r2SCAN+rVV10 predicts that tetragonal (P42/nmc) Hf0.5Zr0.5O2 co-doped with 6.25 at.% Y and 6.25 at.% P (cation basis) (stress-free, one quasi-random Hf14Zr14Y2P2O64 cell) (remark: the tetragonal cell is distorted, and is tetragonal only on average) has an average Born effective charge of Y of 3.99 e, an average Born effective charge of Hf of 5.26 e, an average Born effective charge of Zr of 5.33 e, an average Born effective charge of P of 4.04 e and an average Born effective charge of O of -2.57 e.

r2SCAN+rVV10 predicts that monoclinic Hf0.75Zr0.25O2, space group P21/c, doped with yttrium (12.5% of cation sites) and containing 3.12% compensating oxygen vacancies (stress-free, one quasi-random Hf21Zr7Y4O62 cell) has an average Born effective charge of Y of 3.92 e, an average Born effective charge of Hf of 5.10 e, an average Born effective charge of Zr of 5.13 e and an average Born effective charge of O of -2.56 e.

r2SCAN+rVV10 predicts that tetragonal (P42/nmc) ZrO2 with Y on 12.5% of the cation sites and compensating vacancies on 3.12% of the O sites (clamped to the polar phase's (001) plane at 0% biaxial strain, in its own lowest orientation, one quasi-random Zr28Y4O62 cell) (remark: the tetragonal cell is distorted, and is tetragonal only on average) has an average Born effective charge of Y of 3.97 e, an average Born effective charge of Zr of 5.36 e and an average Born effective charge of O of -2.67 e.